Crystal, Case, Theory, Remark, Charge-state transition level (0/-1) under the CBM [eV], Charge-state transition level (-1/-2) under the CBM [eV], Charge-state transition level (0/-1) referenced to the VBM [eV], Charge-state transition level (-1/-2) referenced to the VBM [eV]
interstitial oxygen in amorphous InGaZnO4, "at a site where it rests at charge 0 as a peroxide ion, with O bonded to Ga at 1.94 Å, Ga at 2.32 Å, and O bonded to Ga at 1.89 Å, Zn at 2.27 Å, Zn at 2.36 Å", HISS, "a learned potential made the glass; not checked against measurements, and a related check on crystals missed; a single hole may be bound too weakly; one site in one model", 0.81, 2.24, 2.68, 1.26